Simulation summary

Compound & Symmetry & System & Method & Result & lab value \\
\hline
K14TlY10Sc5S30 & C2 & - & HSE06 & calculated VBM–CBM gap 3.1 eV & - \\
thallium copper fluoride (TlCuF$_{6}$) & R-3 & - & r2SCAN+U & mass per unit volume 6.16 g/cm^3; energy relative to competing phases 11 meV atom⁻¹ & - \\
Si$_{2}$B$_{7}$P$_{7}$ & R3m & - & r²SCAN & total magnetic moment per atom 0.0 μ_B/atom & - \\
rhombohedral aluminum fluoride & - & temperature: 300 & Boltzmann equation in r2SCAN & directionally averaged lattice thermal conductivity κ$_{L}$ at 300 K from the r2SCAN phonon BTE 20.70 W/m·K; r2SCAN phonon thermal conductivity κ$_{ph}$ in the direction of poorest heat conduction at 300 K 18.2 W/m·K; max/min LTC anisotropy at 300 K (DFT-r2SCAN + BTE) 1.41; mean relative phonon linewidth at 300 K (BTE, r2SCAN) 1.03 %; relative coherence contribution to the lattice thermal conductivity at 300 K (BTE, r2SCAN) 2.53 % & AlF3 (phase not stated): thermal conductivity 0.31 W/(m K) (cross-plane, 0.194-0.544 um film on sapphire) \\